Within PET-OMat-S (machine-learned potential), an Au substitutional on Mg in chalcopyrite MgSiAs2 (1 of 16 replaced) is found to have a ΔE_sub of 1.37 eV.